{"compound": "Zr₃Al₂O", "space_group": "P4₁32, No. 213", "method": "DFT (LDA)", "density of states within about 0.4 eV of the Fermi energy [states/eV per atom]": 0.511}
{"compound": "Co3CuAl2", "space_group": "P4mm", "system": "neutral Al vacancy (next to 4 Al, 6 Co and 4 Cu), 24-atom cell", "method": "HISS", "remark": "doubtful: the run may have ended in a false, metastable or unconverged electronic or spin state", "density of states within about 0.4 eV of the Fermi energy [states/eV per atom]": 0.254, "near-E_F spin polarization [%]": -13.65, "net spin magnetisation per cell [μB]": 19.79}
{"compound": "CrTiHfN₃", "space_group": "Cm, No. 8", "system": "Ti-site Fe (FeTi) (site 1 of 2), 1-in-6 replacement", "method": "DFT (r2SCAN)", "density of states within about 0.4 eV of the Fermi energy [states/eV per atom]": 0.342, "near-E_F spin polarization [%]": -9.84, "net spin magnetisation per cell [μB]": 17.4, "maximum local spin moment [μB]": 3.245}
{"compound": "Pt7ZnSi2", "space_group": "I4/mmm", "system": "neutral Si interstitial, 30-atom cell", "method": "DFT (r2SCAN)", "density of states within about 0.4 eV of the Fermi energy [states/eV per atom]": 0.353}